Q: What does HSE06 on r2SCAN geometries give for an O atom (bonded to 2 In, 1 Ga and 1 Zn; 2.86 Å from the defect) at an O vacancy holding one H (charge +1; as H on metal; the missing O was bonded to 3 In and 1 Ga; nearest metals Ga at 1.7 Å, In at 2.4 Å, In at 2.4 Å, In at 2.8 Å and Zn at 3.5 Å) in amorphous In-Ga-Zn-O (In:Ga:Zn = 5:1:6) (remark: such values missed their lab check; a learned potential made the glass; the sign means little, as η is near 1)?
A: The ¹⁷O quadrupolar coupling constant C_Q is 2.78 MHz.